DFT results

Task: estimate the DFT (r2SCAN) result for NiTh₂Te₆ (Pm).
Answer: ratio of the middle to the lowest plasma frequency 4.0